Simulation summary

When LaCdInGaAl₄ (space group P4mm, No. 99) is calculated with DFT-HSE06 (remark: doubtful: it includes the strain energy of another functional's geometry), the mixing enthalpy with respect to P4/mmm LaCdGa₂Al₄ and P4/mmm LaCdIn₂Al₄ is 2.833 meV per atom.